Calculated properties

[DFT-PBEsol] TaNbP2 (C2), Imm2 order: energy relative to the Pc ordering with 38% unlike pairs = -0.644 meV per atom